Computed values

crystal  symmetry  case  theory  remark  result
amorphous Ga-Zn-O with Ga:Zn = 1:1  -  O atom (neighbours Ga at 1.79 Å (which has 4 O), Zn at 1.96 Å (4 O), Zn at 1.99 Å (4 O)), non-defective cell, melt-quench realization 4  HSE06 ΔSCF on r2SCAN geometries  not checked against measurements; a learned potential made the glass  O 1s core-level binding energy shift relative to the O average in the defect-free film -0.58 eV
amorphous In-Ga-Zn oxide (In:Ga:Zn = 1:3:6)  -  Zn atom (bonded to 4 O; 2.91 Å from the defect) at an O vacancy holding one H (charge +1; as H on metal; the missing O was bonded to 1 Ga and 2 Zn; nearest metals Zn at 1.8 Å, Ga at 1.8 Å, Ga at 2.8 Å, Zn at 2.9 Å and Zn at 3.4 Å)  r²SCAN  such values missed their lab check; a learned potential made the glass  C_Q(⁶⁷Zn) -19.6 MHz; quadrupolar asymmetry 0.70
gaseous In(CH2tBu)Cl2  -  name: dichloro(neopentyl)indium  G0W0@ωB97X-D3(BJ)//ωB97X-D3(BJ)  not checked against measurements  E$_{B}$ of occupied level 14 (numbered from the HOMO, degenerate levels grouped) 22.7 eV; E$_{B}$ of occupied level 15 (numbered from the HOMO, degenerate levels grouped) 23.5 eV; E$_{B}$ of occupied level 16 (numbered from the HOMO, degenerate levels grouped) 24.2 eV; E$_{B}$ of occupied level 17 (numbered from the HOMO, degenerate levels grouped) 25.3 eV; E$_{B}$ of occupied level 18 (numbered from the HOMO, degenerate levels grouped) 25.4 eV; E$_{B}$ of occupied level 19 (numbered from the HOMO, degenerate levels grouped) 25.6 eV
amorphous mixed oxide of indium, gallium and zinc in the atomic proportions 2:1:3  -  In atom (bonded to 6 O; 3.15 Å from the defect) at interstitial H (charge +1; as a hydroxyl; nearest metals In at 2.6 Å, Ga at 2.6 Å, In at 2.7 Å, In at 3.1 Å and In at 3.2 Å)  r²SCAN  such values missed their lab check, which had only other elements; a learned potential made the glass; includes a lasting rearrangement of the glass  C_Q (e²qQ/h) of ¹¹⁵In 264 MHz; quadrupolar asymmetry 0.76
gaseous Ru(PMe3)  -  name: (trimethylphosphine)ruthenium  binary-encounter-Bethe (BEB) theory on G0W0 levels//ωB97X-D3(BJ)  not checked against measurements; G0W0's first level is far from the vertical ionization energy  k$_{iz}$ (Maxwellian, T$_{e}$ = 2 eV) 3.7e-15 m³/s; k$_{iz}$ (Maxwellian, T$_{e}$ = 3 eV) 1.5e-14 m³/s; k$_{iz}$ (Maxwellian, T$_{e}$ = 5 eV) 6e-14 m³/s; k$_{iz}$ (Maxwellian, T$_{e}$ = 10 eV) 2.2e-13 m³/s
WC  No. 187  Cr-on-W substitution  PBEsol on r2SCAN geometries  not checked against measurements  solution energy of Cr relative to bulk Cr and bulk W 0.74 eV
α-cristobalite SiO$_{2}$(101) with a single-silanol density of 4.9 nm⁻²  -  band of the bend of OH bonded to Si (mixed with the Si-O stretch of OH bonded to Si; motion of the slab's own bonds; 2 modes per cell) at the reacting site before the step O-HfBr3* + H → O-HfBr2* + HBr (earlier: HfBr4 binds at O-H and loses Br as HBr), cell area 1.6 nm²  r2SCAN+rVV10  not checked against measurements; less sure, as it couples to atoms that were held  surface-normal component of the infrared intensity per cell 70 km/mol
monoclinic HfO2  P21/c  Ta on Hf's site next to Y on Hf's site, in its lowest form at each charge  r²SCAN  its two charges lie on unlike sites or axes; not checked against measurements  ε(0/−) − E$_{v}$ 4.07 eV; pressure coefficient of ε(0/-1) − E$_{V}$ 16 meV/GPa; shift per unit pressure of the (0/-1) trap depth measured from the conduction band edge, E$_{C}$ − E$_{T}$ -11 meV/GPa
amorphous La2Hf2O7  -  reaction Hf-O + NH3 → Hf-NH2 + H-O of one molecule with one Hf-O bond, at one 2.02 Å bond picked as typical, with the attacked Hf bonded to 6 O, and the leaving O to 2 Hf and 1 La at angles of 104° and 138° to the bond  r2SCAN+rVV10  this method missed its lab check on reaction energies; a learned potential made the glass; other bonds change too; the search is unsure in glasses with a metal; the attacked bond doesn't fully break  Gibbs energy of reaction Δ$_{r}$G (25 °C, all partial pressures 1 bar) 2.35 eV; Gibbs energy of reaction Δ$_{r}$G (400 °C, all partial pressures 1 bar) 3.02 eV; Gibbs energy of reaction Δ$_{r}$G (900 °C, all partial pressures 1 bar) 3.86 eV
gaseous OsF2  -  name: osmium difluoride  binary-encounter-Bethe (BEB) theory on G0W0 levels//ωB97X-D3(BJ)  not checked against measurements  k$_{iz}$ (Maxwellian, T$_{e}$ = 2 eV) 1.8e-16 m³/s; k$_{iz}$ (Maxwellian, T$_{e}$ = 3 eV) 1.5e-15 m³/s; k$_{iz}$ (Maxwellian, T$_{e}$ = 5 eV) 9.9e-15 m³/s; k$_{iz}$ (Maxwellian, T$_{e}$ = 10 eV) 5.3e-14 m³/s
O_N point defect near the interface of SiO$_{2}$ on Si$_{3}$N$_{4}$  -  layer: amorphous Si$_{3}$N$_{4}$, distance from interface 2: 0.4 Å, bonded atoms: 3 Si  TASK  one site in one model; shallow levels aren't counted  stable charge state q for any E$_{F}$ in the a-Si$_{3}$N$_{4}$ gap 1 e
HfZrO$_{4}$  No. 2  Pd-on-Zr substitution, alloy with an ordered atomic arrangement  r2SCAN with HSE06 band edges  a charge may not be stable; such peaks were too low in GaN  emission maximum assuming radiative electron capture by a center of charge -1 0.93 eV
Al$_{0.67}$Sc$_{0.33}$N in the flat-layer P6_3/mmc-type hexagonal structure (planarity imposed), with Mg on 8.33% and Si on 8.33% of cation sites  -  relaxed lattice parameters and positions (zero stress), one Al$_{24}$Sc$_{16}$Si$_{4}$Mg$_{4}$N$_{48}$ SQS, no configurational averaging  r²SCAN  not checked against measurements  total energy relative to the wurtzite structure 97.5 meV per formula unit
the reaction H2* + I* → HI* + H* on Mo(321) precovered with 6.3 I per nm²  -  1.11 nm² cell  harmonic transition-state theory on optB88-vdW//rev-vdW-DF2  the same calculation in rev-vdW-DF2 missed its lab check on clean surfaces' barriers; an adsorbed state may be short-lived; only an estimate, as no saddle converged  base-10 logarithm of the per-site forward rate constant in s⁻¹ at 200 °C and unit coverages -8.7; base-10 logarithm of the per-site forward rate constant in s⁻¹ at 300 °C and unit coverages -5.6; base-10 logarithm of the per-site forward rate constant in s⁻¹ at 400 °C and unit coverages -3.5; log10 of the reverse reaction rate per site in s⁻¹ at unit coverages and 300 °C 4.2
zincblende GaP  No. 216  Si-on-P substitution, charge 0, spin 1/2, about Cs symmetry, nucleus: Ga with 3 P at 2.35 to 2.39 Å and 1 Si at 2.37 Å, 2.37 Å from the atom with the most spin, mean of 2 alike  r2SCAN on HSE06 geometries  probably depends on the cell's size; sensitive to the k-mesh  net spin within the atom's Voronoi cell 0.013 electrons
clean InN(000$\bar{1}$)-(2×2) surface with In adatoms  -  reaction GaCl3(g) → GaCl2* + Cl* (dissociative adsorption; GaCl2 goes to the In adatom and Cl to the N rest atom) at an adatom and the nearest rest atom (bare In and bare N), 1.30 nm² surface cell  rev-vdW-DF2//r2SCAN+rVV10  not checked against measurements  adsorption energy of the reactant before it reacts (negative values mean binding) -3.71 eV; overall reaction energy, from the separated reactants to the product -0.94 eV